amorphous SiO₂ slab bearing 4.1 OH per square nanometer of surface, band of the antisymmetric C-H stretch of CH3 bonded to O (6 modes per cell) at the reacting site after the step O-H* + Si(nPr)(OMe)3 → O-Si(OMe)3* + C3H8, cell covering 1.5 square nanometres / GGA-PBEsol (remark: one small patch, and a learned potential made the glass; the product may have lower forms) / d_avg of the bonds involved in the stretching mode 1.103 Å
β-Si3N4(0001) with 6.0 NH2 and 6.0 NH per nm², band of the antisymmetric N-H stretch of hydrogen-bonded NH2 bonded to Si (one mode per cell) at the reacting site after the step N-H* + RuCp2 → N-Ru(C5H5)* + CpH, 1.5 nm² cell / HSE06-D3(BJ) (remark: the product may have lower forms) / d_avg of the bonds involved in the stretching mode 1.009 Å